Simulation summary

Formula; Symmetry; Case; Theory; Remark; Substitution energy [eV]
β-Sr2SiO4; P21/c; K substituting for Sr (8-fold site), 1 in 8; TM; doubtful: it includes the strain energy of another functional's geometry; 4.8
BiSb5S2Te7; #1; substitutional Ge impurity at the Sb site (GeSb) (site 2 of 5), on 1 of 10 sublattice sites; r2SCAN+D3(BJ); -; 0.4
RhNi3Al4; #123; substitutional Mn impurity at the Ni site (MnNi) (site 1 of 2), on 1 of 12 sublattice sites; PET-OMat-S (machine-learned potential); -; 0.9
Ag2HfCl6; -; substitutional Pb impurity at the Ag site (PbAg) in a sheet, on 1 of 8 sublattice sites; LDA; doubtful: it includes the strain energy of another functional's geometry; 0.1
stannite Cu2CdSnSe4; I-42m; Sc substituting for Cu, 1 in 10; r2SCAN; -; -1.6
Nb5Te4; I4/m; Pb substituting for Nb (12-fold site), 1 in 15; PET-OMAD-S (machine-learned potential); -; 2.4
CaYIn6; #123; substitutional Hf impurity at the Y site (HfY), on 1 of 4 sublattice sites; PET-MAD-S 1.6 (machine-learned potential); -; 1.5
palmierite-type Ba3Nb2O8; R-3m; Sr substituting for Ba (4-fold site), 1 in 6; PET-OMat-S (machine-learned potential); -; 0.1
K4CdCl6; #167; substitutional Hg impurity at the Cd site (HgCd), on 1 of 4 sublattice sites; PET-OMat-S (machine-learned potential); -; 1.6
Na2PdS2; #36; substitutional O impurity at the S site (OS) (5-fold site), on 1 of 20 sublattice sites; r2SCAN+rVV10; -; 0.1
TiRhCu4; #216; substitutional Nb impurity at the Ti site (NbTi), on 1 of 4 sublattice sites; optB88-vdW; doubtful: it includes the strain energy of another functional's geometry; 0.3
Cd2Zn4S5Se; #6; substitutional Ga impurity at the Cd site (GaCd) (next to 3 S and 1 Se), on 1 of 4 sublattice sites; HSE06; doubtful: it includes the strain energy of another functional's geometry; 1.4
Ti4Co3; #148; substitutional Hf impurity at the Ti site (HfTi) (next to 7 Co and 7 Ti), on 1 of 16 sublattice sites; BEEF-vdW; doubtful: it includes the strain energy of another functional's geometry; 0.2
Co5Ni3Si4; #6; substitutional As impurity at the Si site (AsSi) (site 4 of 4), on 1 of 8 sublattice sites; r2SCAN; -; 1.1
TaSi2; #151; substitutional Fe impurity at the Ta site (FeTa), on 1 of 9 sublattice sites; SevenNet-0 (machine-learned potential); -; 1.6
Ag2O3; #43; substitutional Hf impurity at the Ag site (HfAg), on 1 of 12 sublattice sites; SOGGA; doubtful: it includes the strain energy of another functional's geometry; -9.5